Simulation summary

| formula | symmetry | theory | hole eff. mass (b direction) [m0] | effective mass of holes at 21° to the bc-plane normal [m0] |
|---|---|---|---|---|
| BaYbFe4O7 | P21 | r2SCAN+U | 10 | 36 |